First-principles data

| Crystal | System | Functional | Remark | log₁₀(k_−1/s⁻¹), reverse step, per site with θ = 1 for each reacting adsorbate, T = 300 °C | log10 of the fraction of gas-phase collisions with the surface that lead to reaction at 300 °C |
|---|---|---|---|---|---|
| elementary step SiH3OC(CH3)(CHC(CH3)(O))* → acac* + SiH3* over the Ni/Si-terminated NiSi(111) slab | acac: acetylacetonate | harmonic transition-state theory on rev-vdW-DF2 | this method missed its lab check on barriers | 2.2 | 0.0 |